rev-vdW-DF2 predicts that the reaction SiH2Cl2* → SiHCl2* + H* on Si-terminated TaSi2(10-12) has a Si-H bond length in the transition state (breaking bond) of 2.03 Å, an abs(ν_imag) at the TS, rigid slab of 453 cm^-1, a net QTAIM charge on the adsorbate in the transition state of -0.78 e and a ΔE_ZPE‡ for the forward reaction of -0.05 eV.

r²SCAN ΔSCF on r²SCAN+rVV10 geometries predicts that a surface O atom (bonded to H and Hf, and to Si of the adsorbate; 0.1 Å below the adsorbate-free surface's top heavy atom; one of 2 alike) beside intact adsorbed SiCl4 on a-HfO2 with OH coverage of 6.7 nm⁻² (coverage 0.84 per nm²) (remark: its lab check passed, but had no case like this; one small patch, and a learned potential made the glass; at best metastable, as a reacted form is lower) has an O 1s core ionization energy (relative to the vacuum level of the surface with no adsorbate, calibrated using one experimental peak) of 537.02 eV, a binding energy offset of the oxygen 1s photoemission peak from the substrate's own peak of 2.68 eV, an initial-state contribution to the O 1s core-level shift relative to the substrate peak of 1.36 eV and an O 1s final-state shift vs. the substrate line of 1.32 eV.

ωB97M-V//ωB97X-D3(BJ) gives gaseous GaMe3(NH3) (name: amminetrimethylgallium) (remark: the ion is at best metastable) a Ga 4p weight in the excess-electron MO of the fragmented anion of 53 %, a Ga 4s weight in the excess-electron MO of the fragmented anion of 15 %, a H 1s weight in the excess-electron MO of the fragmented anion of 10 %, a C 2p weight in the excess-electron MO of the fragmented anion of 6 %, a C 2s weight in the excess-electron MO of the fragmented anion of 4 % and a contribution from outside the free atoms' occupied shells to the added electron's orbital in the fragmented anion of 12 %.

DLPNO-CCSD(T)/CBS//B3LYP-D4 plus ωB97M-V/SMD solvation predicts that the aqueous reaction H2O + SiH(OH)2(GeH3) → Si(OH)3(GeH3) + H2 (undissociated molecules at 1 mol/L in pure water, no explicit solvent) (remark: checked against only a few measurements) has a Gibbs free energy change for the reaction at 25 °C of -88.9 kJ/mol.

DFT (PBEsol) gives the band of the antisymmetric deformation of CH3 bonded to O (3 modes per cell) at the reacting site after the step Si-H* + Si(nPr)(OMe)3 → Si-Si(nPr)(OMe)2* + MeOH on Si(100)-(2×1):H with one H bonded to each Si of every dimer (1.2 nm² cell) (remark: not checked against measurements; the product may have lower forms) an infrared intensity I⊥ (per cell, field perpendicular to the surface plane) of 4.9 km/mol.

optB88-vdW//r²SCAN+rVV10 gives butyl(dimethylamino)dimethylsilane adsorbed on clean (110) surface of molybdenum (1.12 nm² cell) (remark: not checked against measurements; crowded by its periodic images) an energy of molecular adsorption, with negative values meaning bound of -1.51 eV.

RPBE + transition-state theory with r²SCAN vibrations gives Ru2Si [Pnma, No. 62] (0.2 at.% excess Si) (remark: the same calculation in r2SCAN missed its lab check on diffusion in compounds; a lower path may exist) an activation energy for net-transport (not tracer) diffusion of Ru along the a axis at 300 °C of 2.18 eV, a log10 of the mass-transport (non-tracer) diffusion coefficient of Ru along the a axis in cm²/s at 100 °C of -34.1, a log10 of the mass-transport (non-tracer) diffusion coefficient of Ru along the a axis in cm²/s at 300 °C of -23.8 and a log10 of the mass-transport (non-tracer) diffusion coefficient of Ru along the a axis in cm²/s at 400 °C of -20.9.

r2SCAN meta-GGA gives an O atom (bonded to 1 In, 1 Ga and 1 Zn; 3.02 Å from the defect) at an O vacancy holding one H (charge +1; as H on metal; the missing O was bonded to 1 Ga and 3 Zn; nearest metals Zn at 1.8 Å, Zn at 1.9 Å, Zn at 2.3 Å, Ga at 2.8 Å and Zn at 3.3 Å) in amorphous In-Ga-Zn oxide (In:Ga:Zn = 1:3:6) (remark: such values missed their lab check; a learned potential made the glass) a ¹⁷O NMR quadrupolar coupling parameter C_Q of 5.27 MHz and an asymmetry ηQ of the quadrupole coupling tensor of 0.39.

DFT (PBEsol) predicts that the fcc Cu(001) / 15.6 O atoms per nm² / fcc Cu(001) junction (listed from the bottom up, close-packed rows parallel) (remark: the same calculation in r2SCAN missed its lab check; an idealized interface; the parted faces rebuild; a lower structure may exist) has a work of separation at the weakest cut of 0.78 J/m².

r2SCAN meta-GGA predicts that polar orthorhombic (Pca21) ZrO2 with Be on 9.38% of the cation sites and compensating vacancies on 4.69% of the O sites (stress-free, one quasi-random Zr29Be3O61 cell) (remark: not checked against measurements; a more distorted form of the stress-free polar phase is lower) has an a-axis lattice parameter of 5.261 Å, a b-axis length of 5.080 Å and a c-axis lattice parameter of 5.097 Å.

DD-PBE0 gives the N dopant at the O site of amorphous In-Zn-O with cation ratio In:Zn = 1:1 (remark: a learned potential made the glass; not checked against measurements, and a related check on crystals missed) a site-to-site standard deviation of the +1/-1 thermodynamic transition level of 0.24 eV and a std. dev. among sites of the +1/-1 transition energy level w.r.t. the VBM of 0.29 eV.

LAK on r²SCAN geometries gives an O atom (bonded to 2 In and 1 Zn; 3.21 Å from the defect) at an O vacancy (charge 0; the missing O was bonded to 1 In, 1 Ga and 1 Zn; nearest metals In at 1.8 Å, Zn at 1.9 Å, Ga at 2.3 Å, In at 2.9 Å and In at 3.5 Å) in amorphous InGaZnO4 (remark: such values missed their lab check; a learned potential made the glass) a ¹⁷O NMR quadrupolar coupling parameter C_Q of 4.38 MHz.

r²SCAN+rVV10 gives P42/nmc tetragonal HfO2 containing 6.25% aluminum and 6.25% vanadium on the metal sites (stress-free, one quasi-random Hf28Al2V2O64 cell) (remark: the tetragonal cell is distorted, and is tetragonal only on average) a cell volume normalised by the number of cation sites of 32.88 Å³.

DFT-LDA gives strontium-doped ZnO, hexagonal BN-like polymorph with planarity enforced, 25% cation-site doping (stress-free, one quasi-random Zn36Sr12O48 cell) (remark: not checked against measurements) an a-axis lattice parameter of 3.531 Å and a c-axis lattice parameter of 4.703 Å.

r²SCAN on r²SCAN+rVV10 geometries predicts that a Si atom (in Cl5Si2; bonded to 2 Cl and Si, and to O of the surface) of reacted Si2Cl6 (split into Cl5Si2 (on O) and Cl (on Si)) on dried amorphous SiO2 surface with strained, exposed Si and a free OH density of 1.4 nm⁻² (coverage 0.69 per nm²) (remark: one small patch, and a learned potential made the glass; the surface is metastable, as it has a lower form; other products may be lower) has a ground-state Bader charge of Si of 2.28 e, a Bader charge of Si with the core hole (hole charge included) of 1.70 e and an adsorbate Bader electron gain in the core-hole state (overstates charge transfer) of 0.22.

CCSD(T)//ωB97X-D3(BJ) gives gaseous Ru(CNMe) (name: (methyl isocyanide)ruthenium) (remark: not checked against measurements; spin-contaminated) an electron affinity (adiabatic) of 1.16 eV and a vertical photodetachment energy of the anion of 1.26 eV.